Computed values

## SnHfSi₂O₈ (space group I4̄m2), substitutional boron on the silicon site (B_{Si}) (site 1 of 2), 1 out of 6
PBEsol results
ΔE_sub: 3.9 eV

## WNbS₄ (space group Pm), sheet, 2L
PBEsol results
vacuum work function: 6.0 eV